Calculated properties

When the gas-phase ion-pair formation e⁻ + MoCp2Br2 → MoCp2Br⁺ + Br⁻ + e⁻ is calculated with PBE0-D3(BJ)//ωB97X-D3(BJ) (remark: not checked against measurements; a ground state's spin is unsure), the thermochemical threshold at 0 K is 5.38 eV.
When the gas-phase dissociative electron attachment e⁻ + SiI(OMe)3 → SiI(OMe)2 + OCH3⁻ is calculated with PBE0-D3(BJ)//ωB97X-D3(BJ) (remark: not checked against measurements), the thermochemical threshold at 0 K is 3.42 eV.
We ran ωB97M-V//ωB97X-D3(BJ) on the gas-phase dissociative ionization e⁻ + Ir(MeCp)(CO) → Ir(CO) + MeCp⁺ + 2 e⁻ (remark: not checked against measurements; a ground state's spin is unsure) and found that its thermochemical threshold at 0 K is 11.16 eV.
We ran PBE0-D3(BJ)//ωB97X-D3(BJ) on the gas-phase dissociative electron attachment e⁻ + GeMe2Cl → GeMeCl⁻ + CH3 (remark: not checked against measurements) and found that its thermochemical threshold at 0 K is 0.72 eV.
When the gas-phase dissociative ionization e⁻ + AlMe(NHMe) → AlMe + NHMe⁺ (rearranged) + 2 e⁻ is calculated with r2SCAN-D4//ωB97X-D3(BJ) (remark: not checked against measurements), the thermochemical threshold at 0 K is 8.98 eV.
When the gas-phase dissociative electron attachment e⁻ + SnH2(NHMe2) → SnH2⁻ + HNMe2 is calculated with ωB97M-V//ωB97X-D3(BJ) (remark: not checked against measurements), the thermochemical threshold at 0 K is -0.11 eV.
When the gas-phase dissociative ionization e⁻ + TiF2(OH) → TiF2 + OH⁺ + 2 e⁻ is calculated with r2SCAN-D4//ωB97X-D3(BJ) (remark: not checked against measurements), the thermochemical threshold at 0 K is 18.19 eV.
When the ionizing collision of an electron with a free GeF2Cl molecule producing GeF2 + Cl⁺ + 2e is calculated with CCSD(T)//ωB97X-D3(BJ) (remark: not checked against measurements), the thermochemical threshold at 0 K is 14.47 eV.
When the ionizing collision of an electron with a free SOF molecule producing SO + F⁺ + 2e is calculated with CCSD(T)//ωB97X-D3(BJ) (remark: not checked against measurements), the thermochemical threshold at 0 K is 20.93 eV.
When the gas-phase dissociative electron attachment e⁻ + LaOBr → LaO + Br⁻ is calculated with B2GP-PLYP-D3(BJ)//ωB97X-D3(BJ) (remark: not checked against measurements), the thermochemical threshold at 0 K is 1.13 eV.
When the gas-phase dissociative electron attachment e⁻ + C6F14 → n-C4F9 + C2F5⁻ (parent molecule: perfluorohexane) is calculated with ωB97M-V//ωB97X-D3(BJ) (remark: not checked against measurements), the thermochemical threshold at 0 K is 1.78 eV.
When the gas-phase dissociative electron attachment e⁻ + ZnMe(OMe) → ZnMe + OCH3⁻ is calculated with CCSD(T)//ωB97X-D3(BJ) (remark: not checked against measurements), the thermochemical threshold at 0 K is 2.35 eV.
We ran ωB97M-V//ωB97X-D3(BJ) on e + SiH3Br → Br + SiH3+ + 2e (dissociative ionization, gas phase) (remark: not checked against measurements) and found that its thermochemical threshold at 0 K is 11.88 eV.
We ran r2SCAN-D4//ωB97X-D3(BJ) on electron-attachment-induced OCH2CF3 loss from gas-phase AlCl2(OCH2CF3) giving AlCl2⁻ (remark: not checked against measurements) and found that its thermochemical threshold at 0 K is 2.70 eV.
When the polar dissociation of gaseous SiF3(OCH2CF3) under electron impact (negative ion: SiF3⁻, positive ion: rearranged OCH2CF3⁺) is calculated with ωB97M-V//ωB97X-D3(BJ) (remark: not checked against measurements), the thermochemical threshold at 0 K is 10.64 eV.
When the gas-phase dissociative electron attachment e⁻ + AsH2(OEt) → AsH2⁻ + OEt is calculated with r2SCAN-D4//ωB97X-D3(BJ) (remark: not checked against measurements; a structure keeps a stray imaginary mode), the thermochemical threshold at 0 K is 1.42 eV.
We ran r2SCAN-D4//ωB97X-D3(BJ) on the gas-phase dissociative ionization e⁻ + YBr2 → YBr + Br⁺ + 2 e⁻ (remark: not checked against measurements) and found that its thermochemical threshold at 0 K is 16.60 eV.
We ran PBE0-D3(BJ)//ωB97X-D3(BJ) on the gas-phase dissociative ionization e⁻ + C2F5CH=CH2 → C2F5 + C2H3⁺ + 2 e⁻ (parent molecule: 3,3,4,4,4-pentafluoro-1-butene) and found that its thermochemical threshold at 0 K is 13.05 eV.
We ran r2SCAN-D4//ωB97X-D3(BJ) on the ionizing collision of an electron with a free AsH(CF3) molecule producing As(CF3) + H⁺ + 2e (remark: not checked against measurements) and found that its thermochemical threshold at 0 K is 16.55 eV.
We ran B2GP-PLYP-D3(BJ)//ωB97X-D3(BJ) on the ionizing collision of an electron with a free SbHF molecule producing SbF + H⁺ + 2e (remark: not checked against measurements) and found that its thermochemical threshold at 0 K is 16.04 eV.
When the gas-phase dissociative electron attachment e⁻ + AlH2(SMe) → AlH2⁻ + SMe is calculated with PBE0-D3(BJ)//ωB97X-D3(BJ) (remark: not checked against measurements), the thermochemical threshold at 0 K is 2.76 eV.
We ran r2SCAN-D4//ωB97X-D3(BJ) on the gas-phase dissociative ionization e⁻ + ZnCl2(NCMe) → ZnCl2 + MeCN⁺ + 2 e⁻ (NCMe: acetonitrile) (remark: not checked against measurements) and found that its thermochemical threshold at 0 K is 12.33 eV.
When the gas-phase dissociative ionization e⁻ + TaCl5(PMe3) → TaCl4(PMe3) + Cl⁺ + 2 e⁻ is calculated with B2GP-PLYP-D3(BJ)//ωB97X-D3(BJ) (remark: not checked against measurements), the thermochemical threshold at 0 K is 16.70 eV.
When the gas-phase ion-pair formation e⁻ + AlMe2(NCO) → AlMe(NCO)⁺ + CH3⁻ + e⁻ is calculated with CCSD(T)//ωB97X-D3(BJ) (remark: not checked against measurements), the thermochemical threshold at 0 K is 10.37 eV.
We ran r2SCAN-D4//ωB97X-D3(BJ) on the gas-phase ion-pair formation e⁻ + c-Si6H12 → H11Si6⁺ (SMILES [SiH]1[SiH2][SiH2][SiH2][SiH2][SiH2]1) + H⁻ + e⁻ (parent molecule: cyclohexasilane) (remark: not checked against measurements) and found that its thermochemical threshold at 0 K is 9.35 eV.
We ran ωB97M-V//ωB97X-D3(BJ) on the gas-phase ion-pair formation e⁻ + HfS2 → HfS⁺ + S⁻ + e⁻ (remark: not checked against measurements) and found that its thermochemical threshold at 0 K is 10.04 eV.
When the gas-phase dissociative ionization e⁻ + BF3(py) → BF2(py)⁺ + F + 2 e⁻ (py: pyridine) is calculated with B2GP-PLYP-D3(BJ)//ωB97X-D3(BJ) (remark: not checked against measurements), the thermochemical threshold at 0 K is 11.68 eV.
We ran PBE0-D3(BJ)//ωB97X-D3(BJ) on the gas-phase ion-pair formation e⁻ + C2F5CH=CH2 → C2F5⁻ + C2H3⁺ + e⁻ (parent molecule: 3,3,4,4,4-pentafluoro-1-butene) (remark: not checked against measurements) and found that its thermochemical threshold at 0 K is 11.42 eV.
When the ionizing collision of an electron with a free GeH2 molecule producing GeH + H⁺ + 2e is calculated with B2GP-PLYP-D3(BJ)//ωB97X-D3(BJ) (remark: not checked against measurements), the thermochemical threshold at 0 K is 16.41 eV.
When the gas-phase dissociative electron attachment e⁻ + nBuOH → CH2CH2OH + C2H5⁻ (parent molecule: 1-butanol) is calculated with ωB97M-V//ωB97X-D3(BJ) (remark: not checked against measurements), the thermochemical threshold at 0 K is 3.98 eV.
We ran B2GP-PLYP-D3(BJ)//ωB97X-D3(BJ) on the gas-phase dissociative ionization e⁻ + Si(NMe2)2(OEt) → Si(NMe2)2 + OEt⁺ (rearranged) + 2 e⁻ (remark: not checked against measurements) and found that its thermochemical threshold at 0 K is 9.22 eV.
When the gas-phase dissociative ionization e⁻ + EtOH → CH2OH + CH3⁺ + 2 e⁻ (parent molecule: ethanol) is calculated with CCSD(T)//ωB97X-D3(BJ), the thermochemical threshold at 0 K is 13.48 eV.